First-principles data

With DFT (LDA), we obtain for intermetallic YLu<sub>2</sub>Hg<sub>3</sub> in P4/mmm a density of states within about 0.2 eV of the Fermi level of 0.902 states/eV per atom.

Calculations on Ta4Au in Fmmm (-0.8% biaxial strain in the (001) plane) with DFT (PBEsol) yield a density of states within about 0.2 eV of the Fermi level of 0.983 states/eV per atom, an energy relative to the unstrained cell of 1.351 meV/atom and a mean in-plane stress, positive in tension of -1.796 GPa.

With DFT (LDA), we obtain for rubidium potassium cobalt telluride (RbKCo<sub>4</sub>Te<sub>4</sub>) in C2/m (spins alternating (110) planes) a density of states within about 0.2 eV of the Fermi level of 1.047 states/eV per atom and a largest spin moment on one atom of 0.000 μB.

With DFT (r2SCAN), we obtain for niobium tantalum vanadium carbide (NbTaV<sub>2</sub>C<sub>4</sub>) in C2/m a density of states within about 0.2 eV of the Fermi level of 0.414 states/eV per atom.

With SCAN, we obtain for intermetallic Ni<sub>2</sub>In<sub>3</sub> in P-3m1 (-2.4% uniaxial strain along [0001]) a density of states within about 0.2 eV of the Fermi level of 0.320 states/eV per atom.

Calculations on calcium rhodium germanide (CaRh<sub>3</sub>Ge<sub>2</sub>) in P6/mmm with DFT (LDA) (remark: doubtful: the k-mesh, or the interpolation on it, may be too coarse) yield a density of states within about 0.2 eV of the Fermi level of 0.326 states/eV per atom.

With HSE06+D3(BJ), we obtain for Zr<sub>3</sub>S<sub>2</sub>Se<sub>2</sub>Te<sub>2</sub> in P-3m1 (-1% biaxial strain in the (0001) plane) a density of states within about 0.2 eV of the Fermi level of 0.075 states/eV per atom.

Calculations on intermetallic TiCo<sub>5</sub> in F-43m (on the lattice of HfCo5) with DFT (PBEsol) (remark: doubtful) yield a density of states within about 0.2 eV of the Fermi level of 1.236 states/eV per atom, a spin polarisation near the Fermi level of -70.33 %, a shear modulus (Hill average) of 84.07 GPa, a Young's modulus (Hill average) of 216.4 GPa, an elastic constant C11 of 262.1 GPa and an elastic constant C12 of 123.1 GPa.

Calculations on SnZr<sub>2</sub>Se<sub>3</sub>Te<sub>2</sub>S in Cm with OFR2 yield a density of states within about 0.2 eV of the Fermi level of 0.242 states/eV per atom.

With LAK, we obtain for CaSc2Pt3 in P4/mmm a density of states within about 0.2 eV of the Fermi level of 0.512 states/eV per atom.

Calculations on Sc<sub>2</sub>PSe in Pmmn with hybrid DFT (HSE06) yield a density of states within about 0.2 eV of the Fermi level of 0.255 states/eV per atom.

With AM05, we obtain for magnesium scandium oxide (Mg<sub>2</sub>Sc<sub>6</sub>O) in Fm-3m (-3.6% biaxial strain in the (001) plane) a density of states within about 0.2 eV of the Fermi level of 1.186 states/eV per atom.

Calculations on manganese germanide (MnGe<sub>2</sub>) in I4/mcm with hybrid DFT (HSE06) yield a density of states within about 0.2 eV of the Fermi level of 0.309 states/eV per atom, a spin polarisation near the Fermi level of -3.49 % and a largest spin moment on one atom of 2.907 μB.

With DFT (PBEsol), we obtain for SnGe in C2/m (-0.8% biaxial strain in the (001) plane) a density of states within about 0.2 eV of the Fermi level of 0.035 states/eV per atom, an energy relative to the unstrained cell of 1.201 meV/atom and a mean in-plane stress, positive in tension of -0.791 GPa.

With MGGAC, we obtain for MoTi<sub>2</sub>SSe<sub>5</sub> in P3m1 a density of states within about 0.2 eV of the Fermi level of 0.313 states/eV per atom.

With r2SCAN+SOC, we obtain for PdO2F in C2221 (+1.5% biaxial strain in the (010) plane) a density of states within about 0.2 eV of the Fermi level of 0.473 states/eV per atom, an energy relative to the unstrained cell of 2.431 meV/atom and a mean in-plane stress, positive in tension of 2.151 GPa.